Simulation summary

Calculations on Pb2CdSnS4 (R3m, #160) with PET-OMat-S (machine-learned potential) (remark: without LO-TO splitting) yield a top zone-centre optical mode of 233 cm-1.

Calculations on BaCaMo2O8 (I-4, #82) with DFT (r2SCAN) yield a bulk modulus K of 71 GPa.

With EAM (force field), we obtain for Mo2Al (P-3m1, #164) a V/N of 17 Å^3/atom.

With DFT (r2SCAN), we obtain for RhNbO4 (Cmmm) a V/N of 11 Å^3/atom.